Relaxed structures from a DFT study of the reaction O-SiH2(OH)* + H2O → O-SiH(OH)2* + H2 (co-reactant's ligand exchange; following O-H* + SiH2(NEt2)2 → O-SiH2(NEt2)* + HNEt2 and then O-SiH2(NEt2)* + H2O → O-SiH2(OH)* + HNEt2; the grafted Si is bonded to one O of the surface) on α-cristobalite SiO2(101) with 4.9 single silanols per nm²

They can include metastable forms, forms that only their symmetry keeps from distorting, and reference structures, such as a clean host or a free molecule. Many lattices were held, and may come from another functional. Learned potentials proposed many of the starting structures, and made any amorphous part.

A slab (18 H, 66 O and 33 Si atoms), relaxed in r2SCAN+rVV10 with the first 40 atoms held:
117
Lattice="12.8567 0 0 -2.0524 12.6918 0 0 0 27.5" pbc="T T F"
H 7.08 2.814 6
H 3.353 5.987 6
H -0.375 9.16 6
H 8.755 12.333 6
H 1.73 0.184 6.474
H 10.859 3.357 6.474
H 7.132 6.53 6.474
H 3.405 9.703 6.474
O 5.86 1.102 7.332
O 2.133 4.275 7.332
O 11.262 7.448 7.332
O 7.535 10.621 7.332
Si 6.589 2.542 7.355
Si 2.862 5.715 7.355
Si -0.866 8.888 7.355
Si 8.264 12.061 7.355
Si 2.254 0.294 7.843
O 9.266 0.518 7.774
Si 11.383 3.467 7.843
O 5.539 3.691 7.774
Si 7.656 6.64 7.843
O 1.812 6.864 7.774
Si 3.929 9.813 7.843
O 10.942 10.037 7.774
O 0 2.816 7.898
O 9.129 5.989 7.898
O 5.402 9.162 7.898
O 1.675 12.335 7.898
Si 5.232 0.017 8.345
O 2.383 1.84 8.29
Si 1.505 3.19 8.345
O 11.512 5.013 8.29
Si 10.634 6.363 8.345
O 7.785 8.186 8.29
Si 6.907 9.536 8.345
O 4.058 11.358 8.29
O 7.806 2.577 8.414
O 4.078 5.75 8.414
O 0.351 8.923 8.414
O 9.48 12.096 8.414
Si 9.11 1.722 8.846
Si 1.643 8.065 8.848
O 10.409 2.679 8.863
Si 5.377 4.89 8.856
O 6.677 5.851 8.866
O 2.957 9.01 8.872
Si 10.781 11.239 8.85
O -0.771 12.192 8.867
O 5.286 0.629 9.838
O 1.563 3.846 9.815
O 10.66 7.024 9.819
O 6.885 10.127 9.853
O 8.955 1.14 10.342
O 5.202 4.291 10.348
O 1.361 7.498 10.332
O 10.576 10.668 10.347
O 0.188 2.1 11.187
O 9.215 5.352 11.211
Si 4.67 0.345 11.3
Si 0.924 3.54 11.257
Si 10.026 6.751 11.273
O 1.892 11.591 11.282
Si 6.324 9.926 11.354
O 5.556 8.509 11.479
O 3.603 1.513 11.636
O -0.137 4.699 11.617
O 9.022 7.946 11.682
O 5.323 11.136 11.736
Si 9.494 1.388 11.849
O 3.411 6.951 11.847
Si 1.938 7.608 11.836
Si 5.703 4.464 11.881
Si -1.704 10.845 11.852
O -0.235 10.199 11.974
O 10.954 0.744 12.082
O 7.192 3.873 12.093
O 9.625 2.957 12.203
Si 12.506 1.091 12.342
Si 8.727 4.293 12.343
O 5.794 6.025 12.286
O 2.103 9.145 12.322
O -1.572 12.402 12.263
O 5.834 0.42 12.425
O 2.093 3.56 12.374
O 11.209 6.728 12.375
Si 4.878 7.35 12.39
O 7.56 10.012 12.396
Si 1.291 10.548 12.375
O 8.445 0.657 12.827
Si 3.39 2.667 12.754
O 4.681 3.639 12.83
Si -0.353 5.835 12.751
O 0.945 6.8 12.83
Si 8.848 9.115 12.787
Si 5.144 12.333 12.816
O 10.148 10.068 12.851
O -0.138 1.807 13.794
O 8.93 4.968 13.813
O 1.423 11.223 13.843
O 4.676 7.81 13.928
H 0.765 1.765 14.145
O 3.014 1.971 14.18
H 9.834 4.938 14.16
O -0.723 5.127 14.17
H 3.371 1.089 14.339
H -0.398 4.227 14.304
O 8.528 8.509 14.264
O 5.034 11.769 14.317
H 8.702 7.575 14.422
H 5.394 8.226 14.45
H 2.027 10.767 14.465
H 3.502 9.053 14.769
H 6.911 9.673 15.25
O 3.404 9.882 15.276
O 5.981 9.526 15.46
Si 4.816 10.682 15.491
H 4.765 11.395 16.767

A slab (18 H, 66 O and 33 Si atoms), relaxed in r2SCAN+rVV10 with the first 40 atoms held:
117
Lattice="12.8567 0 0 -2.0524 12.6918 0 0 0 27.5" pbc="T T F"
H 7.08 2.814 6
H 3.353 5.987 6
H -0.375 9.16 6
H 8.755 12.333 6
H 1.73 0.184 6.474
H 10.859 3.357 6.474
H 7.132 6.53 6.474
H 3.405 9.703 6.474
O 5.86 1.102 7.332
O 2.133 4.275 7.332
O 11.262 7.448 7.332
O 7.535 10.621 7.332
Si 6.589 2.542 7.355
Si 2.862 5.715 7.355
Si -0.866 8.888 7.355
Si 8.264 12.061 7.355
Si 2.254 0.294 7.843
O 9.266 0.518 7.774
Si 11.383 3.467 7.843
O 5.539 3.691 7.774
Si 7.656 6.64 7.843
O 1.812 6.864 7.774
Si 3.929 9.813 7.843
O 10.942 10.037 7.774
O 0 2.816 7.898
O 9.129 5.989 7.898
O 5.402 9.162 7.898
O 1.675 12.335 7.898
Si 5.232 0.017 8.345
O 2.383 1.84 8.29
Si 1.505 3.19 8.345
O 11.512 5.013 8.29
Si 10.634 6.363 8.345
O 7.785 8.186 8.29
Si 6.907 9.536 8.345
O 4.058 11.358 8.29
O 7.806 2.577 8.414
O 4.078 5.75 8.414
O 0.351 8.923 8.414
O 9.48 12.096 8.414
Si 9.11 1.723 8.846
Si 1.643 8.065 8.848
O 10.409 2.68 8.864
Si 5.377 4.89 8.856
O 6.677 5.851 8.866
O 2.957 9.01 8.871
Si 10.781 11.238 8.85
O -0.772 12.192 8.867
O 5.287 0.63 9.838
O 1.563 3.847 9.815
O 10.658 7.025 9.818
O 6.884 10.125 9.853
O 8.955 1.141 10.343
O 5.204 4.291 10.348
O 1.361 7.496 10.331
O 10.58 10.666 10.347
O 0.191 2.102 11.191
O 9.221 5.353 11.213
Si 4.674 0.346 11.302
Si 0.928 3.541 11.259
Si 10.029 6.753 11.274
O 1.899 11.591 11.286
Si 6.328 9.927 11.356
O 5.564 8.509 11.491
O 3.608 1.513 11.64
O -0.134 4.699 11.625
O 9.023 7.946 11.687
O 5.325 11.136 11.737
Si 9.497 1.386 11.849
O 3.416 6.947 11.838
Si 1.944 7.606 11.833
Si -1.696 10.844 11.85
Si 5.708 4.463 11.88
O -0.227 10.199 11.972
O 10.959 0.744 12.079
O 7.197 3.872 12.088
O 9.629 2.955 12.203
Si 12.51 1.089 12.343
Si 8.732 4.292 12.342
O 5.799 6.023 12.286
O 2.112 9.142 12.318
O -1.567 12.401 12.26
O 5.84 0.423 12.424
O 2.098 3.56 12.376
O 11.214 6.733 12.374
Si 4.879 7.346 12.392
O 7.569 10.02 12.392
Si 1.299 10.545 12.377
O 8.45 0.656 12.829
Si 3.396 2.669 12.756
O 4.688 3.639 12.831
Si -0.349 5.841 12.753
O 0.953 6.8 12.83
Si 8.853 9.12 12.786
Si 5.148 12.333 12.817
O 10.157 10.066 12.851
O -0.136 1.797 13.798
O 8.932 4.965 13.813
O 1.428 11.212 13.848
O 4.668 7.794 13.932
H 0.767 1.754 14.149
O 3.022 1.978 14.185
H 9.837 4.941 14.158
O -0.722 5.141 14.176
H -0.385 4.248 14.321
O 8.529 8.519 14.266
O 5.037 11.767 14.318
H 3.396 1.105 14.355
H 8.69 7.582 14.419
H 5.381 8.22 14.452
H 2.039 10.762 14.467
H 3.499 9.05 14.778
H 6.922 9.635 15.218
O 3.413 9.883 15.281
O 5.99 9.509 15.434
Si 4.833 10.672 15.486
H 4.803 11.375 16.769

A slab (18 H, 66 O and 33 Si atoms), relaxed in r2SCAN+rVV10 with the first 40 atoms held:
117
Lattice="12.8567 0 0 -2.0524 12.6918 0 0 0 27.5" pbc="T T F"
H 7.08 2.814 6
H 3.353 5.987 6
H -0.375 9.16 6
H 8.755 12.333 6
H 1.73 0.184 6.474
H 10.859 3.357 6.474
H 7.132 6.53 6.474
H 3.405 9.703 6.474
O 5.86 1.102 7.332
O 2.133 4.275 7.332
O 11.262 7.448 7.332
O 7.535 10.621 7.332
Si 6.589 2.542 7.355
Si 2.862 5.715 7.355
Si -0.866 8.888 7.355
Si 8.264 12.061 7.355
Si 2.254 0.294 7.843
O 9.266 0.518 7.774
Si 11.383 3.467 7.843
O 5.539 3.691 7.774
Si 7.656 6.64 7.843
O 1.812 6.864 7.774
Si 3.929 9.813 7.843
O 10.942 10.037 7.774
O 0 2.816 7.898
O 9.129 5.989 7.898
O 5.402 9.162 7.898
O 1.675 12.335 7.898
Si 5.232 0.017 8.345
O 2.383 1.84 8.29
Si 1.505 3.19 8.345
O 11.512 5.013 8.29
Si 10.634 6.363 8.345
O 7.785 8.186 8.29
Si 6.907 9.536 8.345
O 4.058 11.358 8.29
O 7.806 2.577 8.414
O 4.078 5.75 8.414
O 0.351 8.923 8.414
O 9.48 12.096 8.414
Si 9.11 1.722 8.847
O 10.409 2.679 8.864
Si 5.379 4.893 8.854
O 6.68 5.851 8.865
Si 1.648 8.065 8.852
O 2.955 9.017 8.869
Si 10.774 11.237 8.85
O -0.773 12.185 8.868
O 5.261 0.619 9.844
O 1.552 3.823 9.829
O 10.681 7.021 9.814
O 6.903 10.162 9.836
O 8.948 1.149 10.345
O 1.436 7.474 10.341
O 10.505 10.662 10.334
O 5.2 4.325 10.357
O 0.162 2.102 11.232
O 9.206 5.345 11.181
Si 10.005 6.751 11.247
Si 4.615 0.379 11.304
Si 0.908 3.539 11.277
O 5.471 8.537 11.324
Si 6.281 9.943 11.307
O 1.764 11.664 11.305
O 3.614 1.604 11.629
O -0.142 4.72 11.619
O 8.984 7.947 11.595
O 5.297 11.167 11.682
Si 11.064 10.812 11.845
Si 9.462 1.394 11.861
Si 5.694 4.528 11.887
Si 1.921 7.656 11.874
O -0.326 10.152 11.914
O 10.919 0.753 12.112
O 7.172 3.922 12.117
O 3.397 7.033 12.078
O 9.59 2.962 12.221
Si 8.718 4.315 12.339
O 5.799 6.096 12.277
O 2.051 9.212 12.282
O -1.635 12.365 12.265
O 5.779 0.41 12.431
Si 12.477 1.072 12.37
O 2.06 3.57 12.415
O 11.161 6.731 12.378
Si 4.92 7.445 12.388
O 7.469 9.945 12.402
Si 1.171 10.572 12.354
Si -0.383 5.86 12.746
O 8.393 0.668 12.822
Si 3.395 2.726 12.778
O 4.659 3.737 12.844
O 0.89 6.855 12.831
Si 8.769 9.055 12.76
O 10.058 10.031 12.845
Si 5.102 12.331 12.791
O -0.149 1.756 13.833
O 8.947 5.021 13.794
O 1.207 11.186 13.846
O 5.009 8.072 13.901
H 9.853 4.973 14.135
H 0.748 1.676 14.189
O 3.084 2.032 14.215
O -0.748 5.152 14.168
H 5.905 8.193 14.245
O 8.423 8.316 14.168
H -0.38 4.274 14.327
H 8.716 7.4 14.263
O 5.008 11.699 14.268
H 3.664 1.319 14.516
H 1.78 10.707 14.474
H 3.706 9.258 14.862
O 3.254 9.995 15.311
Si 4.149 11.341 15.582
O 3.106 12.574 15.853
H 5.063 11.147 16.717
H 2.683 12.62 16.714

A slab (18 H, 66 O and 33 Si atoms), relaxed in r2SCAN+rVV10 with the first 40 atoms held:
117
Lattice="12.8567 0 0 -2.0524 12.6918 0 0 0 27.5" pbc="T T F"
H 7.08 2.814 6
H 3.353 5.987 6
H -0.375 9.16 6
H 8.755 12.333 6
H 1.73 0.184 6.474
H 10.859 3.357 6.474
H 7.132 6.53 6.474
H 3.405 9.703 6.474
O 5.86 1.102 7.332
O 2.133 4.275 7.332
O 11.262 7.448 7.332
O 7.535 10.621 7.332
Si 6.589 2.542 7.355
Si 2.862 5.715 7.355
Si -0.866 8.888 7.355
Si 8.264 12.061 7.355
Si 2.254 0.294 7.843
O 9.266 0.518 7.774
Si 11.383 3.467 7.843
O 5.539 3.691 7.774
Si 7.656 6.64 7.843
O 1.812 6.864 7.774
Si 3.929 9.813 7.843
O 10.942 10.037 7.774
O 0 2.816 7.898
O 9.129 5.989 7.898
O 5.402 9.162 7.898
O 1.675 12.335 7.898
Si 5.232 0.017 8.345
O 2.383 1.84 8.29
Si 1.505 3.19 8.345
O 11.512 5.013 8.29
Si 10.634 6.363 8.345
O 7.785 8.186 8.29
Si 6.907 9.536 8.345
O 4.058 11.358 8.29
O 7.806 2.577 8.414
O 4.078 5.75 8.414
O 0.351 8.923 8.414
O 9.48 12.096 8.414
Si 9.11 1.722 8.846
Si 1.644 8.065 8.847
Si 10.781 11.239 8.849
O 10.409 2.68 8.864
Si 5.378 4.89 8.856
O 6.677 5.852 8.866
O 2.957 9.011 8.872
O -0.772 12.192 8.867
O 5.288 0.633 9.837
O 1.561 3.848 9.815
O 10.653 7.023 9.821
O 6.884 10.129 9.851
O 8.958 1.131 10.339
O 5.207 4.291 10.349
O 1.363 7.496 10.33
O 10.579 10.663 10.345
O 0.179 2.115 11.197
O 9.214 5.366 11.234
Si 4.672 0.356 11.3
Si 0.923 3.55 11.26
Si 10.028 6.762 11.281
O 1.892 11.603 11.284
Si 6.327 9.938 11.353
O 5.566 8.518 11.493
O 3.61 1.528 11.635
O -0.131 4.716 11.622
O 9.029 7.963 11.695
O 5.322 11.146 11.729
Si 9.499 1.384 11.845
O 3.422 6.954 11.837
Si 1.95 7.614 11.83
Si -1.693 10.849 11.845
Si 5.711 4.467 11.881
O -0.226 10.2 11.969
O 10.958 0.739 12.084
O 7.196 3.871 12.096
O 9.633 2.956 12.18
O -1.559 12.409 12.243
Si 12.509 1.091 12.344
O 5.805 6.029 12.28
O 2.119 9.152 12.307
O 5.836 0.429 12.426
O 2.095 3.57 12.376
Si 8.733 4.288 12.35
O 11.217 6.746 12.378
Si 4.886 7.351 12.391
O 7.568 10.038 12.389
Si 1.299 10.551 12.372
O 8.447 0.664 12.827
Si 3.394 2.681 12.754
O 4.684 3.652 12.832
Si -0.344 5.855 12.753
O 0.958 6.814 12.831
Si 8.851 9.142 12.787
Si 5.146 12.34 12.814
O 10.161 10.081 12.853
O -0.134 1.784 13.804
O 8.939 4.927 13.833
O 1.428 11.21 13.847
O 4.674 7.797 13.932
H 0.771 1.745 14.149
O 3.017 1.988 14.181
H 9.845 4.901 14.172
O -0.716 5.159 14.179
O 8.496 8.563 14.268
O 5.037 11.768 14.313
H 3.402 1.121 14.362
H -0.341 4.288 14.355
H 8.817 7.692 14.52
H 5.391 8.212 14.455
H 2.041 10.757 14.462
H 3.507 9.049 14.771
H 6.916 9.649 15.213
O 3.411 9.88 15.275
O 5.989 9.521 15.453
Si 4.826 10.678 15.485
H 4.778 11.389 16.763

A slab (18 H, 66 O and 33 Si atoms), relaxed in r2SCAN+rVV10 with the first 40 atoms held:
117
Lattice="12.8567 0 0 -2.0524 12.6918 0 0 0 27.5" pbc="T T F"
H 7.08 2.814 6
H 3.353 5.987 6
H -0.375 9.16 6
H 8.755 12.333 6
H 1.73 0.184 6.474
H 10.859 3.357 6.474
H 7.132 6.53 6.474
H 3.405 9.703 6.474
O 5.86 1.102 7.332
O 2.133 4.275 7.332
O 11.262 7.448 7.332
O 7.535 10.621 7.332
Si 6.589 2.542 7.355
Si 2.862 5.715 7.355
Si -0.866 8.888 7.355
Si 8.264 12.061 7.355
Si 2.254 0.294 7.843
O 9.266 0.518 7.774
Si 11.383 3.467 7.843
O 5.539 3.691 7.774
Si 7.656 6.64 7.843
O 1.812 6.864 7.774
Si 3.929 9.813 7.843
O 10.942 10.037 7.774
O 0 2.816 7.898
O 9.129 5.989 7.898
O 5.402 9.162 7.898
O 1.675 12.335 7.898
Si 5.232 0.017 8.345
O 2.383 1.84 8.29
Si 1.505 3.19 8.345
O 11.512 5.013 8.29
Si 10.634 6.363 8.345
O 7.785 8.186 8.29
Si 6.907 9.536 8.345
O 4.058 11.358 8.29
O 7.806 2.577 8.414
O 4.078 5.75 8.414
O 0.351 8.923 8.414
O 9.48 12.096 8.414
Si 9.11 1.722 8.846
Si 1.644 8.065 8.847
O 10.409 2.68 8.864
Si 5.378 4.89 8.855
O 6.677 5.852 8.866
O 2.957 9.011 8.872
Si 10.781 11.239 8.85
O -0.772 12.192 8.867
O 5.284 0.629 9.839
O 1.563 3.848 9.814
O 10.657 7.024 9.819
O 6.885 10.127 9.852
O 8.956 1.139 10.342
O 5.206 4.289 10.347
O 1.362 7.494 10.33
O 10.579 10.665 10.346
O 0.19 2.104 11.191
O 9.221 5.354 11.22
Si 4.672 0.35 11.304
Si 0.926 3.543 11.258
Si 10.031 6.753 11.276
O 1.894 11.596 11.29
Si 6.328 9.931 11.354
O 5.562 8.514 11.487
O 3.61 1.52 11.644
O -0.135 4.702 11.62
O 9.025 7.947 11.691
O 5.325 11.139 11.735
Si 9.498 1.386 11.849
O 3.419 6.948 11.835
Si 1.946 7.606 11.83
Si -1.697 10.845 11.849
Si 5.711 4.465 11.878
O -0.229 10.197 11.972
O 10.959 0.742 12.08
O 7.197 3.871 12.092
O 9.631 2.955 12.2
Si 12.51 1.089 12.342
Si 8.733 4.29 12.346
O 5.806 6.027 12.277
O 2.113 9.144 12.311
O -1.565 12.402 12.255
O 5.839 0.425 12.426
O 2.097 3.568 12.373
O 11.217 6.734 12.376
Si 4.883 7.347 12.387
O 7.568 10.021 12.391
Si 1.297 10.544 12.377
O 8.45 0.657 12.829
Si 3.395 2.679 12.757
O 4.687 3.649 12.831
Si -0.346 5.841 12.752
O 0.956 6.8 12.828
Si 8.853 9.124 12.787
Si 5.148 12.334 12.817
O 10.156 10.071 12.852
O -0.134 1.799 13.796
O 8.933 4.955 13.82
O 4.674 7.793 13.928
O 1.427 11.201 13.852
H 0.77 1.758 14.145
O 3.012 1.999 14.188
H 9.838 4.927 14.166
O -0.717 5.138 14.175
H -0.376 4.248 14.323
O 8.521 8.532 14.268
O 5.037 11.766 14.318
H 3.407 1.142 14.387
H 8.719 7.607 14.448
H 5.391 8.212 14.448
H 2.041 10.747 14.466
H 3.508 9.042 14.773
H 6.923 9.649 15.216
O 3.415 9.873 15.276
O 5.993 9.514 15.441
Si 4.83 10.67 15.485
H 4.79 11.375 16.767
